- clean (110) facet of W, reaction Mo(CO)6 → Mo(CO)5* + CO*, 1.13 nm² periodic slab model: RPBE//r2SCAN+rVV10 (remark: not checked against measurements) energy change from isolated reactants to adsorbed products, surface annealed -2.95 eV
- metal–ligand bond scission in the adsorbed Rh(acac)3 precursor giving surface-bound Rh(acac)2 and acac species on Rh(211), acac: acetylacetonate: rev-vdW-DF2 (remark: this method puts whole depositions too far uphill) ΔE_rxn (species adsorbed separately) -2.28 eV
- otherwise clean Si(001)-2×1, with one Ge atom in the nearest like top site that isn't bonded to the site, reaction Cl* + H* → HCl(g) (recombinative desorption) at neighbouring atoms of two dimers in one row (Si-Cl and Si-H), 2.36 nm² cell: rev-vdW-DF2//r2SCAN+rVV10 (remark: not checked against measurements) reaction energy with products at infinite separation 2.17 eV
- the reaction CH3O* → CH3* + O* on Si-terminated NbSi2(10-12): optB88-vdW//rev-vdW-DF2 (remark: not checked against measurements; the surface itself rearranges) ΔE_rxn (species adsorbed separately) -1.32 eV
- MoOCl2* → MoCl2* + O* on the Si-terminated Mo5Si3(110) surface: rev-vdW-DF2 (remark: this method puts whole depositions too far uphill) ΔE_rxn (species adsorbed separately) -0.67 eV
- O-MoF5*-bearing amorphous Ta2O5 surface with 4.7 OH per nm², made by O-H* + MoF6 → O-MoF5* + HF, reaction MoF5* + H2 → MoHF4* + HF, 1.27 nm² periodic slab model: HSE06-D3(BJ)//r2SCAN+rVV10 (remark: not checked against measurements; one patch of a glass that a learned potential made; the gaseous product is hardly bound there; the precursor's own reaction is doubtful; the slab has a lower form) reaction energy to the adsorbed products, relative to the separated reactants 0.92 eV
- reaction Sc(acac)3* → Sc(CH3C(O)CHC(CH2)O)(acac)2* + H* on Al/Sc-terminated Al3Sc(111), acac: acetylacetonate: rev-vdW-DF2 (remark: this method puts whole depositions too far uphill) ΔE_rxn (species adsorbed separately) -0.19 eV
- amorphous Si2N2O functionalized with NH2 at 1.7/nm², OH at 3.4/nm² and NH at 3.4/nm², reaction N-H* + SiH4 → N-SiH3* + H2, 1.18 nm² periodic slab model: r2SCAN+rVV10 (remark: not checked against measurements; its edge-sharing tetrahedra may be unusually reactive; one patch of a glass that a learned potential made; the slab has a lower form) reaction energy to the adsorbed products, relative to the separated reactants -0.50 eV, ΔE_r for non-interacting reactants going to non-interacting products -0.45 eV, desorption energy of the gaseous by-product 0.05 eV